Calculated properties

Hf5AlRh4 (space group P4/mmm), at 4.5 GPa; GGA-PBEsol; calculated bandgap: 0.0 eV
CaPdO3 (space group P6_3/mmc); HSE; calculated bandgap: 3.1 eV